crystal; space group; case; theory; remark; defect formation enthalpy ΔH_f [eV]
Pd2Sn; P-62m; neutral Pd vacancy (12-fold site), Sn-rich environment, 27 atoms per supercell; GGA-PBEsol; -; 0.18
Pd2Au8Al; P-1; neutral Au vacancy (site 4 of 4), 33-atom supercell, referenced to the pure elements; HSE; doubtful: it includes the strain energy of another functional's geometry; 0.54